DFT results

C7H7N2O8Pr in P-1 / r2SCAN+rVV10 / elastic tensor component C11: 37.4 GPa / elastic tensor component C12: 25.8 GPa / elastic tensor component C13: 23.4 GPa / elastic tensor component C22: 55.9 GPa / elastic tensor component C23: 24.0 GPa / elastic tensor component C33: 70.3 GPa